(101) surface of α-cristobalite SiO$_{2}$ bearing 2.4 trimethylsiloxy and 2.4 OH groups per square nanometer, S atom (in a molecule with no bond to the surface; bonded to 3 O and C) of intact adsorbed MeSO3H, adsorbate coverage of 0.61 per nm²
functional: r2SCAN on r2SCAN+rVV10 geometries
remark: one of several forms of this termination
Bader effective charge of sulfur in the ground state: 3.19 e
QTAIM charge of S in the presence of the core hole, including the hole's charge: 2.36 e
Bader electrons gained by the adsorbate upon core-hole creation (overestimates the charge transfer): 0.09

2H-MoS2 (space group P63/mmc), O on S's site next to Ta on Mo's site, 2H polytype, at the measured lattice, charge -1
functional: DFT (r2SCAN)
S Bader charge averaged over 2 atoms located 4.0 Å from the center of the defect: -0.65 e
Mo Bader charge averaged over 2 atoms located 4.1 Å from the center of the defect: 1.23 e